Simulation summary

Compound; System; Functional; Remark; Result
reaction CO2* → CO* + O* on Si-terminated ZrSi2(021) (axes c < a < b); -; harmonic transition-state theory on RPBE//rev-vdW-DF2; -; "log10 k_f(200 °C) in s⁻¹ 9.5; log10 k_f(300 °C) in s⁻¹ 10.1; log10 k_f(400 °C) in s⁻¹ 10.6; log₁₀(k_−1/s⁻¹), reverse step, per site with θ = 1 for each reacting adsorbate, T = 300 °C -1.4; log10 of the reactive sticking coefficient at 300 °C -7.5"
reaction IrCp(CO)2* → IrCp(CO)* + CO* on Ir(111); -; harmonic transition-state theory on RPBE//rev-vdW-DF2; an adsorbate's ring lies on the surface, and has nearly left its metal; "log10 k_f(200 °C) in s⁻¹ 13.0; log10 k_f(300 °C) in s⁻¹ 13.1; log10 k_f(400 °C) in s⁻¹ 13.1"
reaction Ni(CH2CHCH2)(Cp)* → Ni(cyclo[CCHCHCHCH])(CH2CHCH2)* + H* on Ni-terminated δ-Ni2Si(100) (axes b < a < c) precovered with 22.9 Ni per nm²; surface cell area 1.05 nm²; harmonic transition-state theory on rev-vdW-DF2; "this method missed its lab check on clean surfaces' barriers; an adsorbate's ring lies on the surface, and has nearly left its metal; an adsorbed state may be short-lived; the program warned about an electronic state; may be too fast, as any rise to the separated fragments isn't counted"; "log10 k_f(200 °C) in s⁻¹ 6.2; log10 k_f(300 °C) in s⁻¹ 7.3; log10 k_f(400 °C) in s⁻¹ 8.1"
CH3CH2CH2CH3(ads) → CH3CH2CH2CH2(ads) + H(ads) on the Rh(100) surface; -; harmonic transition-state theory on rev-vdW-DF2; this method missed its lab check on barriers; "log10 k_f(200 °C) in s⁻¹ 8.4; log10 k_f(300 °C) in s⁻¹ 9.0; log10 k_f(400 °C) in s⁻¹ 9.5; log₁₀(k_−1/s⁻¹), reverse step, per site with θ = 1 for each reacting adsorbate, T = 300 °C 8.0; log10 of the reactive sticking coefficient at 300 °C -1.7"
the reaction RuCl4* + Al* → RuCl3* + AlCl* on Ru(0001) precovered with 13.8 Al per nm²; 1.02 nm² cell; harmonic transition-state theory on RPBE//rev-vdW-DF2; "the surface itself rearranges; the barrier may be too low, as DFT didn't follow the whole path; may be too fast, as any rise to the separated fragments isn't counted"; "log₁₀(k_1/s⁻¹), forward step, per site with θ = 1 for each adsorbed reactant, T = 200 °C 3.6; log₁₀(k_1/s⁻¹), forward step, per site with θ = 1 for each adsorbed reactant, T = 300 °C 5.4; log₁₀(k_1/s⁻¹), forward step, per site with θ = 1 for each adsorbed reactant, T = 400 °C 6.6"
reaction Al(C2H5)* → Al* + C2H5* on Al/Cu-terminated η2-CuAl(001) (axes b < c < a); -; harmonic transition-state theory on rev-vdW-DF2; this method missed its lab check on barriers; "log10 k_f(200 °C) in s⁻¹ 8.7; log10 k_f(300 °C) in s⁻¹ 9.3; log10 k_f(400 °C) in s⁻¹ 9.7; log₁₀(k_−1/s⁻¹), reverse step, per site with θ = 1 for each reacting adsorbate, T = 300 °C 7.8"
NH3(ad) → NH2(ad) + H(ad) on Cp/Mo(321) (Cp precoverage 2.4 × 10¹⁴ cm⁻²); surface cell area 1.67 nm²; harmonic transition-state theory on RPBE//rev-vdW-DF2; the layer has a lower arrangement that the search missed; "log10 k_f(200 °C) in s⁻¹ 6.3; log10 k_f(300 °C) in s⁻¹ 7.4; log10 k_f(400 °C) in s⁻¹ 8.2"
reaction Al(CH3)2Cl* → Al(CH3)2* + Cl* on Al-terminated RuAl(100) precovered with 2.5 Me-amd per nm²; 1.61 nm² cell, Me-amd: N,N'-dimethylacetamidinate; harmonic transition-state theory on r2SCAN+rVV10//rev-vdW-DF2; "the same calculation in rev-vdW-DF2 missed its lab check on clean surfaces' barriers; the saddle has no imaginary mode on a rigid slab; the layer rearranges into a higher form than its reference, and a lower one may exist; may be too fast, as any rise to the separated fragments isn't counted"; "log10 k_f(200 °C) in s⁻¹ 7.9; log10 k_f(300 °C) in s⁻¹ 8.8; log10 k_f(400 °C) in s⁻¹ 9.4"
reaction Co(CO)3(NO)* → Co(CO)3* + NO* on Si-terminated CoSi2(111) precovered with 3.6 CO per nm²; surface cell area 1.12 nm²; harmonic transition-state theory on RPBE//rev-vdW-DF2; "the path may rise further; only an estimate, as no saddle converged; may be too fast, as any rise to the separated fragments isn't counted; the reactant is unbound in this method, so this means little"; "log10 k_f(200 °C) in s⁻¹ 5.9; log10 k_f(300 °C) in s⁻¹ 7.0; log10 k_f(400 °C) in s⁻¹ 7.9"
the reaction SiCl2N(CH3)2* → N(CH3)2* + SiCl2* on Ni/Si-terminated NiSi(010) (axes b < a < c); -; harmonic transition-state theory on rev-vdW-DF2; this method missed its lab check on barriers; "log10 k_f(200 °C) in s⁻¹ 7.9; log10 k_f(300 °C) in s⁻¹ 8.7; log10 k_f(400 °C) in s⁻¹ 9.3; log₁₀(k_−1/s⁻¹), reverse step, per site with θ = 1 for each reacting adsorbate, T = 300 °C 5.3"
reaction HCl* → Cl* + H* on Al/Cu-terminated θ-CuAl2(101); -; harmonic transition-state theory on RPBE//rev-vdW-DF2; -; "log10 k_f(200 °C) in s⁻¹ 10.8; log10 k_f(300 °C) in s⁻¹ 11.0; log10 k_f(400 °C) in s⁻¹ 11.1; log₁₀(k_−1/s⁻¹), reverse step, per site with θ = 1 for each reacting adsorbate, T = 300 °C -0.2; log10 of the reactive sticking coefficient at 300 °C -3.4"
the reaction SiI3CH3* → CH3* + SiI3* on Si/Ti-terminated Ti5Si3(0001); -; harmonic transition-state theory on RPBE//rev-vdW-DF2; "the program warned about an electronic state; it probably has a faster way to split; only an estimate, as no saddle converged; further bonds break past the saddle"; "log10 k_f(200 °C) in s⁻¹ 5.5; log10 k_f(300 °C) in s⁻¹ 7.0; log10 k_f(400 °C) in s⁻¹ 8.0; log₁₀(k_−1/s⁻¹), reverse step, per site with θ = 1 for each reacting adsorbate, T = 300 °C -10.2; log10 of the reactive sticking coefficient at 300 °C -7.7"
reaction Al(CH3CH(CH2)CH3)2(iPr-amd)* → Al(CH3CH(CH2)CH3)2* + iPr-amd* on Al-terminated NiAl(100); iPr-amd: N,N'-diisopropylacetamidinate; harmonic transition-state theory on RPBE//rev-vdW-DF2; the reactant is unbound in this method, so this means little; "log10 k_f(200 °C) in s⁻¹ 13.0; log10 k_f(300 °C) in s⁻¹ 13.1; log10 k_f(400 °C) in s⁻¹ 13.1"
reaction Al(CH3CH(CH2)CH3)2(N(CH3)2)* → Al(CH3CH(CH2)CH3)(N(CH3)2)* + CH3CH(CH2)CH3* on Al-terminated D023-ZrAl3(110); -; harmonic transition-state theory on RPBE//rev-vdW-DF2; no saddle was found on the path; "log10 k_f(200 °C) in s⁻¹ 9.8; log10 k_f(300 °C) in s⁻¹ 10.4; log10 k_f(400 °C) in s⁻¹ 10.8; log₁₀(k_−1/s⁻¹), reverse step, per site with θ = 1 for each reacting adsorbate, T = 300 °C 4.5; log10 of the reactive sticking coefficient at 300 °C -6.2"
Mo(PF3)6* → Mo(PF3)5* + PF3* on the Mo/N-terminated β-Mo2N(001) surface; -; harmonic transition-state theory on RPBE//rev-vdW-DF2; "a lower path, on which other bonds change too, may exist; only an estimate, as no saddle converged; further bonds break past the saddle; the reactant is unbound in this method, so this means little"; "log10 k_f(200 °C) in s⁻¹ -8.2; log10 k_f(300 °C) in s⁻¹ -4.7; log10 k_f(400 °C) in s⁻¹ -2.3"
reaction Sc(Me-amd)Cp2* → Sc(cyclo[CCHCHCHCH])(Me-amd)(Cp)* + H* on Al/Sc-terminated Al3Sc(111) precovered with 2.0 (Cp) per nm²; 2.03 nm² cell, Me-amd: N,N'-dimethylacetamidinate; harmonic transition-state theory on r2SCAN+rVV10//rev-vdW-DF2; "the same calculation in rev-vdW-DF2 missed its lab check on clean surfaces' barriers; may be too fast, as any rise to the separated fragments isn't counted"; "log10 k_f(200 °C) in s⁻¹ -0.6; log10 k_f(300 °C) in s⁻¹ 1.6; log10 k_f(400 °C) in s⁻¹ 3.1"
dissociation of adsorbed SiH2 into SiH* and H* on Si-terminated t-MoSi2(112) (tetragonal); -; harmonic transition-state theory on RPBE//rev-vdW-DF2; -; "log10 k_f(200 °C) in s⁻¹ 6.2; log10 k_f(300 °C) in s⁻¹ 7.3; log10 k_f(400 °C) in s⁻¹ 8.1"